- In3Se4S [P3m1]: r²SCAN+rVV10 crystallographic density Dx 5.56 g/cm3, energy relative to competing phases 103 meV atom⁻¹, cohesive energy 3.28 eV atom⁻¹, DOS at the Fermi level 0.44 per eV per atom
- hcp Fe, (10-11) surface plane: r2SCAN meta-GGA (remark: perhaps lowered by a distortion) γ_surf 1.56 J/m² [expt.: Fe (δ, Im-3m): mean surface energy 2.08 J/m² (at the melting point)]